| Crystal | Space group | Case | Method | Remark | Result |
|---|---|---|---|---|---|
| C | Fd-3m | Ga on C's site, charge +1, spin 1, about C3v symmetry, nucleus: C with 3 C at 1.51 Å and 1 Ga at 1.76 Å, 2.95 Å from the atom with the most spin | PBEsol on HSE06 geometries | probably depends on the cell's size | carbon-13 contact hyperfine coupling -2.24 MHz; anisotropic ¹³C HFC A_aniso (A∥ = A_iso + 2A_aniso) -0.59 MHz; atomic spin population (Voronoi partitioning) 0.013 electrons |
| 4H-SiC | P63mc | Be on Si's site next to F on C's site, 4H polytype, charge 0, spin 1/2, on the hexagonal site of Si and the quasi-cubic site of C, about C1 symmetry, nucleus: C with 4 Si at 1.88 to 1.89 Å, 4.6 Å from the atom with the most spin | r²SCAN on HSE06 geometries | this charge is never the stable one; in a test radical the isotropic part was over 25% off the all-electron value | carbon-13 contact hyperfine coupling 18.7 MHz; anisotropic ¹³C HFC A_aniso (A∥ = A_iso + 2A_aniso) 1.37 MHz |